First-principles data

DFT (PBEsol) predicts that the (100) surface of Mn3Zn2Ga2 (space group C2/m) (13.4 Å film) has a net spin moment of 1.13 μB/atom.
DFT-LDA gives PtSSe (space group Cm, No. 8) (remark: doubtful: it includes the strain energy of another functional's geometry) an enthalpy of formation of -0.45 eV/atom.
HSEsol gives a (10-11) slab of Cr6Ta7 (space group R-3m, No. 166) (d_slab = 12.6 Å) (remark: doubtful: it includes the strain energy of another functional's geometry) a surface energy σ of 3.44 J/m².
HISS gives a two-dimensional (2D) nanosheet of ordered InSe0.5S0.5 (space group Imm2, No. 44) (1 layer thick) an E_vac − E_CBM of 4.07 eV.
HSE06 hybrid DFT gives Pb6SnSe4Te3 (space group Cm) a computed maximum bandgap in the neighbourhood of the Fermi energy of 0.744 eV and a computed HOMO-LUMO energy gap ΔE_HL of 0.744 eV.
HSE06 hybrid DFT predicts that Ba2AgO2F (space group R-3m) has a shear modulus (VRH average) of 13.51 GPa, a VRH Young's modulus of 37.06 GPa, a C11 of 75.04 GPa, a C12 of 47.63 GPa, a C13 of 34.65 GPa and a C33 of 58.35 GPa.
HSE06 hybrid DFT predicts that the (001) surface of Sr2Sn (space group Pnma) (5.0 Å film) has a computed E_g (direct) of 0.244 eV.
r2SCAN meta-GGA predicts that a (100)-oriented slab of SbVZr (thickness t ≈ 8 Å (ordered-cell indices), Bi substitution at the outermost Sb sites) (remark: doubtful: the cells may be in different spin or electronic states, so their differences needn't come from the stated change) has a DOS within ~0.2 eV of E_F of 0.537 states/eV per atom.
r²SCAN+SOC gives the (0001) surface of Nb2W5 (space group R-3m) (12.9 Å film) a DOS within ~0.2 eV of E_F of 0.632 states/eV per atom.
GW (G0W0@r²SCAN) gives AuBaS3Sc (space group Cmcm, No. 63) a computed maximum bandgap in the neighbourhood of the Fermi energy of 2.157 eV and a computed HOMO-LUMO energy gap ΔE_HL of 2.157 eV.
DFT-LDA predicts that a (110) slab of Mn3Ni5Pt2 (space group Pmmm, No. 47) (d_slab = 4.2 Å) (remark: doubtful: it includes the strain energy of another functional's geometry) has a surface energy σ of 2.55 J/m².
BEEF-vdW predicts that a (11-20) slab of CoCu3In6 (space group P3m1, No. 156) (d_slab = 8.9 Å) has a computed E_g of 0.00 eV.
HISS gives a (101) slab of FeRh2Ti3 (space group P4/mmm, No. 123) (d_slab = 11.2 Å) a computed E_g of 0.00 eV.
vdW-DF2 gives Ca replacing La (Ca_La) in AuInLaSr (space group F-43m, No. 216) (substitution level 1/8) a DOS within ~0.4 eV of E_F of 0.715 states/eV per atom.
r²SCAN+rVV10 gives Pt replacing Si (Pt_Si) in B2 ruthenium monosilicide (substitution level 1/16) (remark: doubtful) a substitution energy E_sub of 2.42 eV.
N12-SX gives Cu replacing Pd (Cu_Pd) in O6PdPt2Sr (space group Cmmm, No. 65) (substitution level 1/4) a computed maximum bandgap in the neighbourhood of the Fermi energy of 1.769 eV, a computed HOMO-LUMO energy gap ΔE_HL of 1.769 eV, a total spin moment m_s of the cell of 0.997 μ_B and a maximum local spin moment of 0.701 μ_B.
AK13 predicts that B3Ba3LiN6Sr (space group R-3m, No. 166) has a hole effective mass (harmonic mean over directions) of 0.939 m_e.
HSE06 hybrid DFT predicts that rock-salt titanium(IV) carbide (space group Fm-3m, No. 225) has a DOS within ~0.4 eV of E_F of 0.101 states/eV per atom.
r2SCAN meta-GGA gives neutral interstitial Rb (Rb_i) in rubidium copper trifluoride (space group P4/mbm, No. 127) (30-site supercell) a largest displacement of a host atom of 0.684 Å.
DFT (PBEsol) predicts that a neutral Y vacancy (V_Y) in In3Pt2Y2 (space group C2/m, No. 12) (28-atom host supercell, chemical potentials taken from the elemental phases) has a formation energy E_f of 3.16 eV.
r2SCAN meta-GGA gives Al6N5P (space group P31m) a lattice constant a of 5.601 Å and a unit cell dimension c of 5.164 Å.
DFT-LDA predicts that In2PtSc (space group I4/mmm, No. 139) (remark: doubtful: it includes the strain energy of another functional's geometry) has an enthalpy of formation of -0.63 eV/atom.
r2SCAN meta-GGA gives a (101) slab of Cr8Rh (space group I4/mmm, No. 139) (d_slab = 10.8 Å) a computed E_g of 0.00 eV.
r²SCAN+rVV10 predicts that Mg replacing Bi (Mg_Bi) (next to 6 Te) in Bi2Sb4Se3Te6 (space group P3m1, No. 156) (substitution level 1/6) has a substitution energy E_sub of -1.02 eV.
DFT-LDA gives a (11-20)-oriented slab of lead monotelluride (roughly 11 Å in thickness, outermost Pb sites occupied by Hg) an E_vac − E_VBM of 5.04 eV.
DFT (PBEsol) gives Co3Fe3Mn (space group Fmm2, No. 42) a DOS within ~0.4 eV of E_F of 1.192 states/eV per atom, a degree of spin polarisation around E_F of -20.49 %, a shear modulus (VRH average) of 93.73 GPa, a VRH Young's modulus of 245.4 GPa, a maximum local spin moment of 2.551 μ_B and a Hill-averaged Poisson ratio of 0.309.
r2SCAN meta-GGA predicts that GaMgPr (space group P-62m, No. 189) has a net spin moment of 0.73 μB/atom.
DFT (PBEsol) predicts that a (11-20) slab of AgGeSc (space group P-6m2, No. 187) (d_slab = 8.6 Å) has a surface energy σ of 1.40 J/m².
HSEsol gives a (11-20) slab of cesium strontium bromide (space group R3c, No. 161) (d_slab = 12.5 Å) an E_vac − E_VBM of 7.35 eV.
r²SCAN+rVV10 gives a two-dimensional (2D) nanosheet of CaCl6Mn (space group C2, No. 5) (2L) an E_vac − E_CBM of 6.47 eV.
DFT (PBEsol) predicts that a (0001) slab of Fe4Mn (space group R-3m, No. 166) (d_slab = 8.0 Å) has a DOS within ~0.2 eV of E_F of 1.248 states/eV per atom, a degree of spin polarisation around E_F of 25.52 % and a maximum local spin moment of 2.651 μ_B.
r2SCAN meta-GGA gives C replacing N (C_N) (site 6 of 8) in N6Zn (space group C2, No. 5) (with 2.08% carbon) a total spin moment m_s of the cell of 1 μ_B and a maximum local spin moment of 0.349 μ_B.